With r2SCANh, we obtain for alpha-MnO2 a magnetic moment per atom of 0.00 μB per atom.